In-Ga-Zn oxide (amorphous, 2:1:3 metal atomic ratio), Zn atom (bonded to 4 O at 1.87 to 2.30 Å), quenched, defect-free, sample ID 5 by r2SCAN with semicore states (remark: such values missed their lab check; a learned potential made the glass) -> quadrupole coupling C_Q of ⁶⁷Zn 38.4 MHz
amorphous Ga-Zn mixed oxide with a molar Ga-to-Zn ratio of 1:5, Zn atom (bonded to 4 O; 3.86 Å from the defect) at an O vacancy holding one H (charge +1; as H on metal; the missing O was bonded to 1 Ga and 2 Zn; nearest metals Zn at 1.7 Å, Zn at 1.9 Å, Ga at 2.4 Å, Zn at 2.8 Å and Zn at 2.8 Å) by HSE06 on r2SCAN geometries (remark: such values missed their lab check; a learned potential made the glass) -> quadrupole coupling C_Q of ⁶⁷Zn 13.7 MHz
amorphous Ga-Zn mixed oxide with a molar Ga-to-Zn ratio of 1:1, Zn atom (bonded to 4 O; 3.15 Å from the defect) at interstitial H (charge -1; as H on metal; nearest metals Zn at 1.7 Å, Ga at 1.8 Å, Zn at 3.1 Å, Zn at 3.2 Å and Ga at 3.2 Å) by LAK on r2SCAN geometries (remark: such values missed their lab check; a learned potential made the glass; usually not the lowest form at this charge; the sign means little, as η is near 1) -> quadrupole coupling C_Q of ⁶⁷Zn 25.1 MHz
amorphous Ga-Zn mixed oxide with a molar Ga-to-Zn ratio of 1:2, Zn atom (bonded to 4 O; 3.81 Å from the defect) at an O vacancy holding two H (charge 0; as two H on metals; the missing O was bonded to 2 Ga and 1 Zn; nearest metals Zn at 1.7 Å, Ga at 2.3 Å, Ga at 2.3 Å, Zn at 3.4 Å and Ga at 3.4 Å) by LAK on r2SCAN geometries (remark: such values missed their lab check; a learned potential made the glass) -> quadrupole coupling C_Q of ⁶⁷Zn 19.6 MHz
amorphous In-Zn oxide (In:Zn = 1:3), Zn atom (bonded to 4 O; 3.48 Å from the defect) at an O vacancy with one H 4.1 Å away (charge -1; as H on metal; the missing O was bonded to 1 In and 3 Zn; the metals nearest to the vacant site are In at 1.4 Å, Zn at 1.8 Å, Zn at 2.1 Å, Zn at 2.7 Å and Zn at 3.3 Å) by r2SCAN meta-GGA (remark: such values missed their lab check; a learned potential made the glass; it may ionize in a larger cell; metals trap two of the electrons, and in HSE06 such forms are almost never as stable as charge +1; the sign means little, as η is near 1) -> quadrupole coupling C_Q of ⁶⁷Zn -27.7 MHz, field-gradient asymmetry η 0.91
amorphous In-Zn mixed oxide with a molar In-to-Zn ratio of 1:2, Zn atom (bonded to 4 O at 1.94 to 2.04 Å), quenched, defect-free, sample ID 3 by LAK on r2SCAN geometries (remark: such values missed their lab check; a learned potential made the glass) -> quadrupole coupling C_Q of ⁶⁷Zn 35.9 MHz
amorphous Ga-Zn oxide (Ga:Zn = 2:1), Zn atom (bonded to 4 O; 3.93 Å from the defect) at an O vacancy holding one H (charge +1; as H on metal; the missing O was bonded to 3 Ga; nearest metals Ga at 1.6 Å, Ga at 2.7 Å, Ga at 3.2 Å, Ga at 3.4 Å and Zn at 3.4 Å) by HSE06 on r2SCAN geometries (remark: such values missed their lab check; a learned potential made the glass) -> quadrupole coupling C_Q of ⁶⁷Zn 19.3 MHz
amorphous In-Ga-Zn oxide (In:Ga:Zn = 1:3:6), Zn atom (bonded to 3 O and 1 H; to 4 O without the defect; 1.65 Å from the defect) at an O vacancy with one H 2.9 Å away (charge -1; as H on metal; the missing O was bonded to 1 Ga and 2 Zn; the metals nearest to the vacant site are Ga at 1.5 Å, Zn at 1.7 Å, Zn at 1.8 Å, Zn at 2.7 Å and Ga at 3.3 Å) by r2SCAN meta-GGA (remark: such values missed their lab check; a learned potential made the glass; metals trap two of the electrons, and in HSE06 such forms are almost never as stable as charge +1) -> quadrupole coupling C_Q of ⁶⁷Zn 18.4 MHz, field-gradient asymmetry η 0.62
In-Ga-Zn oxide (amorphous, 1:1:2 metal atomic ratio), Zn atom (bonded to 4 O; 2.92 Å from the defect) at two interstitial H from a split H2 (charge 0; as one H on metal and a hydroxyl; the metals nearest to either H are Zn at 1.6 Å, Zn at 2.5 Å, In at 2.6 Å, In at 2.6 Å and In at 2.8 Å) by HSE06 on r2SCAN geometries (remark: such values missed their lab check; a learned potential made the glass) -> quadrupole coupling C_Q of ⁶⁷Zn -26.0 MHz
In-Ga-Zn oxide (amorphous, 1:1:4 metal atomic ratio), Zn atom (bonded to 4 O at 1.97 to 2.09 Å), quenched, defect-free, sample ID 6 by LAK on r2SCAN geometries (remark: such values missed their lab check; a learned potential made the glass) -> quadrupole coupling C_Q of ⁶⁷Zn 15.3 MHz
amorphous In-Zn mixed oxide with a molar In-to-Zn ratio of 1:1, Zn atom (bonded to 4 O and 1 H; to 4 O without the defect; 2.19 Å from the defect) at interstitial H (charge -1; as H on metal; nearest metals Zn at 1.6 Å, In at 1.9 Å, Zn at 2.2 Å, In at 3.2 Å and In at 3.2 Å) by HSE06 on r2SCAN geometries (remark: such values missed their lab check; a learned potential made the glass; usually not the lowest form at this charge) -> quadrupole coupling C_Q of ⁶⁷Zn -14.5 MHz
amorphous In-Zn mixed oxide with a molar In-to-Zn ratio of 1:5, Zn atom (bonded to 4 O; 3.65 Å from the defect) at interstitial H (charge +1; as a hydroxyl; nearest metals Zn at 2.3 Å, Zn at 2.4 Å, In at 2.5 Å, In at 2.7 Å and Zn at 2.9 Å) by LAK on r2SCAN geometries (remark: such values missed their lab check; a learned potential made the glass) -> quadrupole coupling C_Q of ⁶⁷Zn 13.3 MHz
amorphous In-Ga-Zn oxide (In:Ga:Zn = 5:1:6), Zn atom (bonded to 4 O; 2.59 Å from the defect) at an O vacancy with one H 3.7 Å away (charge -1; as H on metal; the missing O was bonded to 2 In and 2 Zn; the metals nearest to the vacant site are Zn at 1.8 Å, In at 2.0 Å, Zn at 2.3 Å, In at 2.7 Å and In at 3.4 Å) by HSE06 on r2SCAN geometries (remark: such values missed their lab check; a learned potential made the glass; it may ionize in a larger cell; metals trap two of the electrons, and in HSE06 such forms are almost never as stable as charge +1) -> quadrupole coupling C_Q of ⁶⁷Zn 21.4 MHz